the first intermediate in the aqueous cleavage of the Si-Ge bond of SiH(GeH3)(SiH3)-GeH3 (a cluster model of SiGe) by OH⁻, 3 further explicit waters, etchant at 1 mol/L, associative path; at this point: adduct
functional: ωB97M-V/SMD//B3LYP-D4
Wiberg bond index of the Si–Ge bond to the leaving group: 0.43
IAO charge on the central Si atom: 0.55 e
IAO-derived partial atomic charge on the Ge being displaced: -0.20 e
Si–O Wiberg index for the newly created bond: 0.51